{"formula": "In3Al3N5P", "sg": "Cm", "case": "Si substituting for Al (site 2 of 3), 1 in 9", "xc": "PBEsol", "lattice constant a [Å]": 12.89, "cell parameter along the b axis [Å]": 3.399, "unit-cell edge length c [Å]": 8.150, "average distance from the dopant site to its 4 nearest neighbors [Å]": 1.853, "relative variation of the volume per atom [%]": -0.231}
{"formula": "RaSrHfSnO6", "sg": "F-43m", "case": "Cs_Ra defect, 1 in 4", "xc": "r2SCAN", "lattice constant a [Å]": 8.292, "average distance from the dopant site to its 12 nearest neighbors [Å]": 2.994, "relative variation of the volume per atom [%]": 0.350}
{"formula": "Ba2NaLiTe2F2", "sg": "P-4m2", "xc": "HSE06", "lattice constant a [Å]": 4.574, "unit-cell edge length c [Å]": 10.07, "crystallographic density Dx [g/cm3]": 4.709, "avg. NN distance rNN [Å]": 2.816, "mean separation ⟨d⟩ between sodium and its 8 closest neighbors [Å]": 3.094}
{"formula": "Mg2OS", "sg": "Pmmn", "case": "As_S defect, 1 in 8", "xc": "HSE06", "lattice constant a [Å]": 3.499, "cell parameter along the b axis [Å]": 4.034, "unit-cell edge length c [Å]": 7.934, "average distance from the dopant site to its 7 nearest neighbors [Å]": 2.750, "relative variation of the volume per atom [%]": 1.378}
{"formula": "D019 MoCo3", "case": "Al_Mo defect, 25% Al", "xc": "r2SCAN", "lattice constant a [Å]": 5.053, "unit-cell edge length c [Å]": 4.061, "average distance from the dopant site to its 12 nearest neighbors [Å]": 2.528, "relative variation of the volume per atom [%]": -1.024}
{"formula": "Sn2OFBr", "sg": "P1", "xc": "PBEsol", "lattice constant a [Å]": 8.005, "cell parameter along the b axis [Å]": 8.841, "unit-cell edge length c [Å]": 8.844}
{"formula": "CaMg6Y", "sg": "P4/mmm", "xc": "r2SCAN", "lattice constant a [Å]": 6.703, "unit-cell edge length c [Å]": 4.649}
{"formula": "SnGe3Si3", "sg": "Cm", "case": "Mn_Si defect (site 5 of 6), 1 in 18", "xc": "r2SCAN", "lattice constant a [Å]": 6.985, "cell parameter along the b axis [Å]": 4.033, "unit-cell edge length c [Å]": 23.19, "average distance from the dopant site to its 4 nearest neighbors [Å]": 2.482, "relative variation of the volume per atom [%]": 0.297}